| formula | symmetry | method | result |
|---|---|---|---|
| filled skutterudite CeFe4P12 | Im-3, #204 | DFT (r2SCAN) | formation energy -0.60 eV/atom |
| V8Ga(11-23) surface | R-3, #148 | DFT (r2SCAN) | surface energy 2.48 J/m2 |
| ZnCoF6 | R-3, #148 | DFT (r2SCAN) | density 4.13 g/cm³; energy above competing phases -5 meV/atom; cohesive energy 3.54 eV/atom |
| cubic cesium perchlorate | - | hybrid DFT (HSE06) | calculated band gap 7.39 eV |
| gillardite (Cu3Ni(OH)6Cl2) | - | r2SCAN+U+rVV10 | volume 10.3 Å³/atom |
| cubic sodium tetraselenophosphate | - | r2SCAN+rVV10 | net magnetic moment 0.00 μB/atom |
| Zr2Ni2In | P4/mbm, #127 | DFT (r2SCAN) | volume 17.1 Å³/atom |
| Ge3TeSe2 | P-3m1 | hybrid DFT (HSE06) | calculated band gap 0.00 eV |